{"formula": "IrO2⁺ + H + 2e⁻ channel in electron ionization of gaseous IrO2H", "xc": "B2GP-PLYP-D3(BJ)//ωB97X-D3(BJ)", "remark": "not checked against measurements", "reaction threshold energy from thermochemistry at 0 K [eV]": 13.68}
{"formula": "formation of Mo(NH2)(CO)3* and CO* from Mo(NH2)(CO)4* on the Mo/N-terminated (001) facet of β-phase Mo2N", "xc": "rev-vdW-DF2", "remark": "this method puts whole depositions too far uphill", "energy change of the surface reaction, each species adsorbed on its own [eV]": -0.30}
{"formula": "Ir(111) (clean surface)", "case": "C atom (in C3H9Si; bonded to 3 H and Si; one of 3 alike) of the adsorbed product of the step SiHMe3 → SiMe3* + H*, adsorption density 0.98 nm⁻²", "xc": "RPBE ΔSCF on r2SCAN+rVV10 geometries", "remark": "not checked against measurements; the product may have lower forms", "core-level C 1s binding-energy shift (relative to C bonded to 3 H and Si in gaseous SiHMe3, after adding the adsorbate-free surface's work function) [eV]": -1.60}
{"formula": "one Li atom on a free-standing 1H-WS2 sheet missing one complete WS_6 trigonal prism", "xc": "rev-vdW-DF2 on r2SCAN+rVV10 geometries", "remark": "not checked against measurements; the empty opening is metastable; leaving the opening costs more", "through-sheet diffusion barrier from where the atom lands [eV]": 0.01}
{"formula": "two-atom system of uncharged Pd and Sn in free space", "case": "lowest electronic state found, unrestricted calculation", "xc": "scalar-relativistic ωB97M-V", "remark": "unlike r2SCAN's", "net number of unpaired electrons at 0.45 Å": 0.00, "net number of unpaired electrons at 0.6 Å": 2}
{"formula": "gaseous Sn(NMe2)2", "case": "name: bis(dimethylamido)tin", "xc": "ωB97M-V without VV10//ωB97X-D3(BJ)", "remark": "not checked against measurements", "mean static electronic polarizability ⟨α⟩ [Å3]": 17.5}
{"formula": "amorphous indium-zinc oxide (2:1 In:Zn)", "case": "In atom (bonded to 5 O; 2.60 Å from the defect) at interstitial H (charge -1; as a hydroxyl; nearest metals Zn at 2.5 Å, Zn at 2.6 Å, In at 2.6 Å, In at 2.6 Å and In at 2.8 Å)", "xc": "HSE06 on r2SCAN geometries", "remark": "such values missed their lab check, which had only other elements; a learned potential made the glass; it may ionize in a larger cell; metals trap two of the electrons, and in HSE06 such forms are almost never as stable as charge +1; includes a lasting rearrangement of the glass", "¹¹⁵In C_Q [MHz]": 112}
{"formula": "ion-pair production in the gas phase (e + B(SiH3)2 → B(SiH3)⁺ + SiH3⁻ + e)", "xc": "r2SCAN-D4//ωB97X-D3(BJ)", "remark": "not checked against measurements", "reaction threshold energy from thermochemistry at 0 K [eV]": 10.26}
{"formula": "low-density amorphous InGaZnO4 (4.75 g/cm³)", "case": "In atom (bonded to 5 O at 2.06 to 2.23 Å), melt-quench model no. 1, without defects", "xc": "DFT-r2SCAN", "remark": "such values missed their lab check, which had only other elements; a learned potential made the glass", "¹¹⁵In C_Q [MHz]": 427, "EFG asymmetry parameter η": 0.02}
{"formula": "the aqueous cleavage of the Si-N bond of SiF3-N(SiH3)2 (a cluster model of silicon nitride) by water (helped by HF)", "case": "3 further explicit waters, etchant at 1 mol/L, an alternative to the lowest path found, associative path", "xc": "ωB97M-V/SMD//B3LYP-D4", "remark": "this method missed its lab check; a structure keeps a stray imaginary mode; ωB97M-V's Si-N barriers are far below those from measured etch rates", "Gibbs free energy barrier at 25 °C (largest rise from the reactants or any preceding minimum) [kJ/mol]": 71.1}
{"formula": "HN(CH3)2 on clean Ta(110)", "case": "molecular adsorbate, areal density 0.81 nm⁻²", "xc": "r2SCAN+rVV10", "adsorbate net charge from Bader analysis [e]": -0.02, "ΔΦ [eV]": -0.95}
{"formula": "CH3N(CH3)CH2C(CH3)O adsorbed on Al/Ni-terminated NiAl(110)", "xc": "r2SCAN+rVV10//rev-vdW-DF2", "remark": "the same calculation in rev-vdW-DF2 missed its lab check", "ΔE_ads (negative for stable adsorption) [eV]": -1.77, "ΔE_form (ref. CH4(g), H2O(g), NH3(g), H2(g)) [eV]": 4.34}
{"formula": "Si(110) with a full monolayer of H, one bound to each top Si atom", "case": "O atom (in C2H5O2; bonded to C, and to Si of the surface) of reacted acetic acid (turned into C2H5O2 (with H from the slab, on Si)), adsorption density 0.80 nm⁻²", "xc": "r2SCAN ΔSCF on r2SCAN+rVV10 geometries", "remark": "other products may be lower", "O 1s BE (vs. E_vac of the adsorbate-free surface, one-point calibration to experiment) [eV]": 536.30}
{"formula": "interstitial O at the Σ5 (310)[001] symmetric tilt grain boundary in θ-CuAl2", "case": "one impurity atom per 0.91 nm²", "xc": "RPBE", "remark": "not checked against measurements", "Rice-Wang change in work of separation per solute atom, solute at its most stable site on either fracture surface (negative if embrittling) [eV]": -0.27}
{"formula": "monoclinic ZrO2", "sg": "P2_1/c", "case": "Ru(Zr), charge -2, atom: O with 3 Zr at 2.07 to 2.13 Å, 2.9 Å from the defect", "xc": "HSE06 ΔSCF on r2SCAN geometries", "remark": "such values missed their lab check", "oxygen 1s core-electron binding energy minus its value at the same site in the defect-free lattice [eV]": -1.08, "O 1s XPS chemical shift vs. the mean of all oxygen sites in the defect-free crystal [eV]": -0.83}
{"formula": "bare Ru(0001)", "case": "tetrakis(tert-butoxo)hafnium adsorbed on a full inhibitor layer of bis(dimethylamino)dimethylsilane (bound by SiMe2(NMe2)2 → SiC6H17N2* + ½ H2; 1.9 per nm²), 1.57 nm² cell, gas at 10 Pa", "xc": "transition-state theory on r2SCAN+rVV10", "remark": "not checked against measurements; with estimated vibrations", "log10(equilibrium coverage) of the molecularly adsorbed species at 250 °C, as a fraction of sites and with reactions neglected": -8.9}
{"formula": "a 3-layer stack of MoS2 in AbA CaC AcA stacking", "case": "sites lettered from the bottom, anions in capitals", "xc": "HSE06 on r2SCAN+rVV10 geometries", "remark": "not checked against measurements", "wavefunction weight on layer 2 from the bottom at the conduction band edge E_c [%]": 100, "wavefunction weight on layer 3 from the bottom at the conduction band edge E_c [%]": 0.00}
{"formula": "reaction [Sr(H2O)9]²⁺ + C4H4O6²⁻ ⇌ [Sr(C4H4O6)(H2O)6] + 3 H2O in aqueous solution", "case": "ligand, in any protonation state: L-tartrate", "xc": "ωB97M-V/SMD//B3LYP-D4 with 12 explicit outer waters", "remark": "this method missed its lab check; the method's mean absolute error on like measurements is 1.8 log units", "log K for binding at 25 °C": -0.9, "standard free energy of reaction (ΔG°_r, 25 °C) [kJ/mol]": 5.0}
{"formula": "H3O⁺-assisted hydrolysis of In(OH)2(H2O)–AsH2 (a cluster mimicking InAs) at the In–As bond in water", "case": "3 extra explicit H2O, [etchant] = 1 M, hydrolysis pathway", "xc": "ωB97M-V/C-PCM//B3LYP-D4", "remark": "this method missed its lab check; the metal has fewer neighbors than in many solids, so may react far more easily than its film; the metal may hold too few waters; ωB97M-V's barriers on metals are below measured ones", "Gibbs free energy barrier at 25 °C (largest rise from the reactants or any preceding minimum) [kJ/mol]": 124.4, "per-bond log10 TST rate (rate in s⁻¹) for 1 M etchant at T = 25 °C": -9.0}
{"formula": "tetragonal (P42/nmc) ZrO2 with Gd on 3.12% of the cation sites and Nb on 3.12% of the cation sites", "case": "stress-free, one quasi-random Zr30GdNbO64 cell", "xc": "DFT-HSE06", "remark": "not checked against measurements", "ε_∞ (mean)": 4.74}
{"formula": "SiH4 on unpassivated hexagonal La2O3(0001)", "case": "molecular adsorbate, areal density 0.83 nm⁻²", "xc": "HSE06-D3//r2SCAN+rVV10", "remark": "not checked against measurements", "binding energy to the surface (negative if bound) [eV]": -0.80}
{"formula": "H2O adsorbed on Si-terminated NiSi2(111)", "xc": "rev-vdW-DF2", "remark": "this method missed its lab check", "ΔE_ads (negative for stable adsorption) [eV]": -0.26}
{"formula": "gaseous dimethylsilane (SiH2Me2)", "case": "C atom (bonded to 3 H and Si; one of 2 alike), isolated, in vacuum", "xc": "r2SCAN ΔSCF on r2SCAN+rVV10 geometries", "carbon 1s ionisation energy referred to the vacuum level and calibrated against one measured line [eV]": 290.15, "C 1s XPS peak shift in binding energy, referenced to C with 4 bonded H neighbours in CH4 vapour [eV]": -0.69, "initial-state component of the C 1s binding energy shift with respect to C coordinated by 4 H atoms in gaseous CH4 [eV]": 0.06, "final-state term of ΔBE(C 1s) vs. gas-phase CH4 (reference C bonded to 4 H) [eV]": -0.75}
{"formula": "AlTi2C MAX phase", "xc": "DFT-r2SCAN", "lattice constant a [Å]": 3.055, "lattice parameter c [Å]": 13.715, "lab value": "a = 3.056, c = 13.623 Å"}
{"formula": "amorphous InGaZnO_x (In/Ga/Zn molar ratio 2/1/1)", "case": "In atom (bonded to 5 O at 2.04 to 2.36 Å), melt-quench model no. 4, without defects", "xc": "DFT-r2SCAN", "remark": "such values missed their lab check, which had only other elements; a learned potential made the glass", "¹¹⁵In C_Q [MHz]": -327, "EFG asymmetry parameter η": 0.88}
{"formula": "bare cubic TaN(100), distorted", "case": "Mo atom (bonded to 6 C) of intact adsorbed Mo(CO)6, coverage 0.65 per nm²", "xc": "r2SCAN ΔSCF on r2SCAN+rVV10 geometries", "remark": "not checked against measurements; the thin slab distorts; the surface is metastable, as it has a lower form; the slab is probably too thin, so it may be 0.4 eV off; less sure for a transition metal in a compound", "vacuum-referenced Mo 3d5/2 binding-energy shift from Mo bonded to 6 C in gas-phase molybdenum hexacarbonyl (using the adsorbate-free surface's work function) [eV]": -3.44, "initial-state part of the Mo 3d5/2 shift (relative to Mo bonded to 6 C in gaseous hexacarbonylmolybdenum, after adding the adsorbate-free surface's work function) [eV]": -1.04, "final-state (screening) part of the Mo 3d5/2 shift (relative to Mo bonded to 6 C in gaseous hexacarbonylmolybdenum, after adding the adsorbate-free surface's work function) [eV]": -2.40}
{"formula": "Pt5 cluster on Ti(0001)", "case": "most favorable adsorption geometry found, cluster unreacted with the surface", "xc": "DFT-PBEsol", "remark": "the same calculation in r2SCAN+rVV10 missed its lab check; includes a change of the slab's own moment; a larger cell may hold a lower, longer shape; the program warned about an electronic state; the slab's magnetism may be an artefact", "reaction energy for cluster(N) → cluster(N−1) + isolated adatom, all adsorbed [eV]": -0.03}
{"formula": "OH-terminated α-Al2O3(0001) with 15.3 bridging OH nm⁻²", "case": "band of the symmetric Mo-F stretch of F bonded to Mo (mixed with the Al-O stretch of OH bonded to two Al; bend of OH bonded to two Al; one mode per cell) at the reacting site after the step O-H* + MoF6 → O-MoF5* + HF, 1.4 nm² per periodic cell", "xc": "DFT-PBEsol", "remark": "the product may have lower forms", "mean length of the bonds involved in the stretch [Å]": 1.866}
{"formula": "inward diffusion of N at the Si-terminated IrSi(011) surface", "case": "axes b < a < c, 1.3 N atoms/nm², from its most stable site on the surface to that up to 2.15 Å deep", "xc": "RPBE on rescaled rev-vdW-DF2 geometries", "remark": "not checked against measurements; a whole plane shifted sideways, so it may depend on the slab's size", "E_a (overall, without ZPE) [eV]": 2.02}
{"formula": "reaction Ta(OH)2(g) + e⁻ → Ta(OH)⁻(g) + OH(g)", "xc": "B2GP-PLYP-D3(BJ)//ωB97X-D3(BJ)", "remark": "not checked against measurements; a ground state's spin is unsure; spin-contaminated", "reaction threshold energy from thermochemistry at 0 K [eV]": 5.51}
{"formula": "atomic Al adsorbed on Al/Ru-terminated RuAl(110)", "case": "slab cell with a surface area of 1.01 nm²", "xc": "r2SCAN+rVV10//rev-vdW-DF2", "remark": "not checked against measurements; the slab's lower magnetic state isn't used", "E_form per adsorbate (mean, 1.0 nm⁻², μ_Al = bulk Al) [eV]": -0.86, "E_form per adsorbate (mean, 3.9 nm⁻², μ_Al = bulk Al) [eV]": -0.94, "E_form per adsorbate (mean, 5.9 nm⁻², μ_Al = bulk Al) [eV]": -0.96, "E_form per adsorbate (mean, 7.9 nm⁻², μ_Al = bulk Al) [eV]": -1.00, "E_form per adsorbate (mean, 8.9 nm⁻², μ_Al = bulk Al) [eV]": -0.94, "E_form per adsorbate (mean, 9.9 nm⁻², μ_Al = bulk Al) [eV]": -0.90}
{"formula": "amorphous Si3N4 with 4.3 NH2 and 4.3 NH per nm²", "case": "reaction N-H* + MoF6 → N-MoF5* + HF at a full inhibitor layer of acetic acid (bound by AcOH + NH2* → C2H3O2* + NH3; 4.3 per nm²), 1.16 nm² cell", "xc": "rev-vdW-DF2//r2SCAN+rVV10", "remark": "not checked against measurements; its edge-sharing tetrahedra may be unusually reactive; one patch of a glass that a learned potential made; the slab has a lower form", "apparent barrier (transition state vs. separated reactants) [eV]": 0.76, "ΔE‡ (from the adsorbed state) [eV]": 1.20, "transition-state destabilization by the inhibitor (positive if raised), inhibited minus uninhibited surface at their respective best sites [eV]": 1.13, "adsorbed-product state energy with respect to the isolated reactants [eV]": -0.52, "ΔE, separated reactants → separated products [eV]": -0.09}